Simulation summary

La3CuSiS7 in #173 by r²SCAN -> largest shear thickness coupling k2 3.2 %, largest clamped film e31f 0.60 C/m², largest harvesting figure 2.6 GPa
Ag2CdSnS4 in #31 by r²SCAN+rVV10 and r²SCAN -> largest shear thickness coupling k2 7.7 %, largest clamped film e31f 0.53 C/m², largest harvesting figure 3.2 GPa